r²SCAN on HSE06 geometries predicts that the V(O)-Ti(Hf) complex in polar orthorhombic hafnia (Pca2_1, orthorhombic) (charge state +1, total spin 1/2, O site with CN = 4 (avg. O–Hf 2.18 Å), point group ≈ C1) (remark: the electron may be partly the host's own) has a total spin population on the Hf atoms of 0.06 electrons, a total spin population on the O atoms of 0.13 electrons and a total spin population on the Ti atoms of 0.81 electrons.